First-principles data

According to optB88-vdW//rev-vdW-DF2, *SiCl2 → *SiCl + *Cl on Ru(0001) predosed with silicon to 15.7 atoms nm⁻² (1.02 nm² cell) (remark: not checked against measurements; the layer is metastable) has a surface reaction energy ΔE, each adsorbate in its own cell of -0.14 eV. According to optB88-vdW//rev-vdW-DF2, MoO(OH)(ads) → MoO2(ads) + H(ads) on the Mo(110) surface (remark: this method puts whole depositions too far uphill) has a surface reaction energy ΔE, each adsorbate in its own cell of -0.94 eV.